Within optB88-vdW//rev-vdW-DF2, the reaction Mo((CH3)3CN)2(N(CH3)2)2* → Mo((CH3)3CN)(N(CH3)2)2* + (CH3)3CN* on Mo(110) precovered with 3.4 C2H5 per nm² (slab cell with a surface area of 1.75 nm²) (remark: the same calculation in rev-vdW-DF2 missed its lab check on clean surfaces' barriers; the layer rearranges into a higher form than its reference, and a lower one may exist) is found to have a transition-state energy relative to the adsorbed reactant of 0.67 eV.
Within RPBE//rev-vdW-DF2, the reaction RuO(cod)* → Ru(cod)* + O* on Ru(0001) (cod: 1,5-cyclooctadiene) is found to have a transition-state energy relative to the adsorbed reactant of 0.31 eV.
the reaction Rh(cod)(Cp)* → Rh(cod)* + (Cp)* on Rh(111) precovered with 5.1 O per nm² (1.57 nm² cell, cod: 1,5-cyclooctadiene) was studied in rev-vdW-DF2 (remark: this method missed its lab check on clean surfaces' barriers; the saddle is mainly another motion than the bond's breaking), where its transition-state energy relative to the adsorbed reactant equals 0.51 eV.
SiClOH(a) → OH(a) + SiCl(a) at the Si-terminated Mo3Si(110) surface was studied in rev-vdW-DF2 (remark: this method missed its lab check), where its transition-state energy relative to the adsorbed reactant equals 0.42 eV.
SiCl3CH3* → SiCl2CH3* + Cl* on Ir(111) was studied in r2SCAN+rVV10//rev-vdW-DF2 (remark: the same calculation in rev-vdW-DF2 missed its lab check), where its transition-state energy relative to the adsorbed reactant equals 0.45 eV and its Ea,app (from the gas-phase reactant) equals -0.25 eV.